{"compound": "4H-SiC", "space_group": "P63mc", "system": "N on C's site, 4H polytype, hexagonal (h) C site, charge +1, no free-carrier scattering, 1e20 defects/cm³", "method": "HSE06 (partly with r2SCAN force constants) + T-matrix and Boltzmann transport", "remark": "the same calculation in r2SCAN missed its lab check on dopants that give free carriers; the defect's scattering is probably a little low", "lattice thermal conductivity at 300 K (perpendicular to c) [W/(m K)]": 487, "lattice thermal conductivity at 300 K (along c) [W/(m K)]": 392}
{"compound": "ZnInGaO4", "space_group": "No. 160", "system": "O vacancy, ordered model, O site with 3 Ga and 1 Zn nearest neighbors, neutral defect density 1e20 cm⁻³, isotropic average", "method": "r2SCAN + T-matrix and Boltzmann transport", "remark": "this method missed its lab check; the real, disordered material conducts heat much less well; a lower structure may have been missed; this charge state may not be the stable one", "lattice thermal conductivity at 300 K (free paths limited by boundaries to 20 nm) [W/(m K)]": 5.03, "lattice thermal conductivity at 300 K (free paths limited by boundaries to 100 nm) [W/(m K)]": 8.63, "lattice thermal conductivity at 300 K (free paths limited by boundaries to 1000 nm) [W/(m K)]": 14.6}
{"compound": "2H-AlN", "system": "C dopant on a N site, charge 0, 1 unpaired e⁻, defect conc. 1E20/cm³", "method": "HSE06 (partly with r2SCAN force constants) + T-matrix and Boltzmann transport", "remark": "the same calculation in r2SCAN missed its lab check; leaves out scattering by the defect's spin or reorientation; from a small supercell, whose images affect the defect strongly", "lattice thermal conductivity at 300 K (perpendicular to c) [W/(m K)]": 154, "lattice thermal conductivity at 300 K (along c) [W/(m K)]": 148}